First-principles data

clean NiAl(110) slab, C atom (in C5O5W; bonded to O and W; one of 4 alike) of reacted W(CO)6 (split into C5O5W (on Al and Ni) and CO (on Ni)), coverage 1.08 × 10¹⁴ cm⁻² | RPBE ΔSCF on r2SCAN+rVV10 geometries (remark: its lab check passed, but had no case like this; other products may be lower) | binding energy Eb of the carbon 1s level with respect to the Fermi energy after calibration to one experimental line 285.83 eV
4-atom Ta nanocluster on adsorbate-free beta-Mo₂N(001), most stable structure that is 3D or stands on the surface | DFT (PBEsol) | shortest Ta-Ta internuclear distance in the cluster 2.56 Å | closest contact with a surface N atom 2.08 Å | cluster net charge from Bader analysis 1.20 e | Σm_Hirshfeld over the cluster atoms (spin only) 1.5 μB | cluster–support adhesion energy, E_adh (gas-phase cluster fixed in the adsorbed geometry as reference, positive for binding) 10.55 eV